| compound | symmetry | system | method | remark | result |
|---|---|---|---|---|---|
| alpha-quartz SiO2 | P3221 | interstitial B, net spin 0 μB at charge +3 and 1 μB at charge +2 | HISS | one charge is never the lowest (negative U); an unsure charge correction; such values missed their lab check | ΔE_rel at q = +3, initial geometry q = +2 3.80 eV |
| hexagonal La₂O₃ | No. 164 | C dopant on an O site, μ_tot(q = 0) = 2 μB, μ_tot(q = -1) = 1 μB | DD-r2SCAN | such values missed their lab check | ΔE_rel at q = 0, initial geometry q = -1 0.75 eV; Huang–Rhys S of the final charge state 0 after a vertical transition at the geometry of charge state -1 23; ħΩ (charge 0, 0/-1 configuration coordinate) 25 meV; ΔE_rel at q = -1, initial geometry q = 0 0.76 eV; Huang–Rhys S of the final charge state -1 after a vertical transition at the geometry of charge state 0 23; ħΩ (charge -1, 0/-1 configuration coordinate) 25 meV |
| monoclinic HfO₂ | - | oxygen divacancy, O sites: CN = 4 to Hf, d_avg = 2.20 Å, and CN = 4 to Hf, d_avg = 2.20 Å, M = 1 μB (q = -1), 0 μB (q = -2) | HSE06 | the spin is unsure; such values missed their lab check | ΔE_rel at q = -1, initial geometry q = -2 0.63 eV; Huang–Rhys S of the final charge state -1 after a vertical transition at the geometry of charge state -2 16; ħΩ (charge -1, -1/-2 configuration coordinate) 27 meV; ΔE_rel at q = -2, initial geometry q = -1 0.60 eV; Huang–Rhys S of the final charge state -2 after a vertical transition at the geometry of charge state -1 15; ħΩ (charge -2, -1/-2 configuration coordinate) 27 meV |
| rutile SnO2 | P42/mnm | Cd on Sn's site, net spin 2 μB at charge 0 and 1 μB at charge -1 | DD-r2SCAN | such values missed their lab check | ΔE_rel at q = 0, initial geometry q = -1 0.61 eV; Huang–Rhys S of the final charge state 0 after a vertical transition at the geometry of charge state -1 12; ħΩ (charge 0, 0/-1 configuration coordinate) 39 meV; ΔE_rel at q = -1, initial geometry q = 0 0.64 eV; Huang–Rhys S of the final charge state -1 after a vertical transition at the geometry of charge state 0 12; ħΩ (charge -1, 0/-1 configuration coordinate) 42 meV |
| cubic GaAs | - | Sb dopant on a Ga site | r2SCAN with HSE06 band edges | unreliable, as a larger cell changes the relaxation energy greatly | structural relaxation energy after a defect of charge +2 captures an electron 0.22 eV |
| cubic BN | No. 216 | vacancy on the B sublattice, total magnetic moment 2 μB for q = +1 and 3 μB for q = 0, metastable configuration at q = +1 | HSE06 | may be a broken-symmetry spin state; such values missed their lab check | ΔE_rel at q = +1, initial geometry q = 0 0.32 eV; Huang–Rhys S of the final charge state +1 after a vertical transition at the geometry of charge state 0 2.9; ħΩ (charge +1, +1/0 configuration coordinate) 83 meV; ΔE_rel at q = 0, initial geometry q = +1 0.33 eV; Huang–Rhys S of the final charge state 0 after a vertical transition at the geometry of charge state +1 3.0; ħΩ (charge 0, +1/0 configuration coordinate) 86 meV |
| wurtzite ZnO | No. 186 | pair made of a Mg dopant on a Zn site and a vacancy on the O sublattice, μ_tot(q = +1) = 1 μB, μ_tot(q = 0) = 0 μB | r2SCAN | one charge is never the lowest (negative U); the pair isn't bound at some charges; from an extrapolated curve; such values missed their lab check | ΔE_rel at q = +1, initial geometry q = 0 0.86 eV; Huang–Rhys S of the final charge state +1 after a vertical transition at the geometry of charge state 0 53 |
| 4H-SiC | - | pair made of a Mg dopant on a Si site and a native C interstitial, k-type Si site, M = 1 μB (q = +1), M = 0 μB (q = 0), metastable structure at q = 0 | r2SCAN | it has rearranged away from the named sites; such values missed their lab check | ΔE_rel at q = +1, initial geometry q = 0 0.74 eV; Huang–Rhys S of the final charge state +1 after a vertical transition at the geometry of charge state 0 14; ħΩ (charge +1, +1/0 configuration coordinate) 48 meV; ΔE_rel at q = 0, initial geometry q = +1 0.67 eV; Huang–Rhys S of the final charge state 0 after a vertical transition at the geometry of charge state +1 12; ħΩ (charge 0, +1/0 configuration coordinate) 50 meV |
| wurtzite AlN | - | Ag dopant on an Al site, μ_tot(q = 0) = 2 μB, μ_tot(q = -1) = 1 μB | DD-r2SCAN | such values missed their lab check | ΔE_rel at q = 0, initial geometry q = -1 0.53 eV; Huang–Rhys S of the final charge state 0 after a vertical transition at the geometry of charge state -1 8.2; ħΩ (charge 0, 0/-1 configuration coordinate) 51 meV; ΔE_rel at q = -1, initial geometry q = 0 0.55 eV; Huang–Rhys S of the final charge state -1 after a vertical transition at the geometry of charge state 0 8.3; ħΩ (charge -1, 0/-1 configuration coordinate) 54 meV |
| 3C-GaP | - | Os dopant on a Ga site, μ_tot(q = -1) = 2 μB, μ_tot(q = -2) = 3 μB | r2SCAN | the spin is unsure; such values missed their lab check | ΔE_rel at q = -1, initial geometry q = -2 0.15 eV; Huang–Rhys S of the final charge state -1 after a vertical transition at the geometry of charge state -2 7.2; ħΩ (charge -1, -1/-2 configuration coordinate) 18 meV; ΔE_rel at q = -2, initial geometry q = -1 0.14 eV; Huang–Rhys S of the final charge state -2 after a vertical transition at the geometry of charge state -1 6.9; ħΩ (charge -2, -1/-2 configuration coordinate) 18 meV |
| α-Al2O3 | R-3c | vacancy of O next to a vacancy of O, net spin 0 μB at charge 0 and 1 μB at charge -1 | HISS | such values missed their lab check | ΔE_rel at q = 0, initial geometry q = -1 1.38 eV; Huang–Rhys S of the final charge state 0 after a vertical transition at the geometry of charge state -1 30; ħΩ (charge 0, 0/-1 configuration coordinate) 38 meV; ΔE_rel at q = -1, initial geometry q = 0 1.18 eV; Huang–Rhys S of the final charge state -1 after a vertical transition at the geometry of charge state 0 28; ħΩ (charge -1, 0/-1 configuration coordinate) 33 meV |
| diamond cubic Si | Fd-3m | N on Si's site next to interstitial O, net spin 0 μB at charge +1 and 1 μB at charge 0 | HSE06 | such values missed their lab check | ΔE_rel at q = +1, initial geometry q = 0 0.29 eV; ΔE_rel at q = 0, initial geometry q = +1 0.56 eV |